Computed values

crystal  symmetry  system  functional  n (film, λ = 248 nm)  extinction coefficient κ of the film at a wavelength of 248 nm
LiCdZnInTe4  I-4  gap: HSE06, wavelength: 248, period: 100, width: 30, height: 150  r²SCAN with the gap of HSE06, with independent particles  2.82  1.85
CaBi4Nb2O11Te  Pmc21  gap: HSE06, wavelength: 248, period: 100, width: 30, height: 150  r²SCAN with the gap of HSE06, with independent particles  2.92  1.56
SrBi4Ta2O11Te  Pmc21  gap: HSE06, wavelength: 248, period: 100, width: 30, height: 180  r²SCAN with the gap of HSE06, with independent particles  2.76  1.59
Pt5P5HS5Cl2  Cc  gap: HSE06, wavelength: 248, period: 100, width: 30, height: 180  r²SCAN with the gap of HSE06, with independent particles  2.78  1.64
half-Heusler HfRhSb  -  gap: HSE06, wavelength: 248, period: 100, width: 30, height: 150  r²SCAN with the gap of HSE06, with independent particles  3.54  2.31
Pt2ThS4  I41/a  gap: HSE06, wavelength: 248, period: 100, width: 30, height: 150  r²SCAN+D4 with the gap of HSE06, with independent particles  2.81  1.47
LiAgMgGeTe4  I-4  gap: G0W0, wavelength: 248, period: 100, width: 30, height: 150  r²SCAN with the gap of G0W0@r²SCAN, with independent particles  2.77  1.50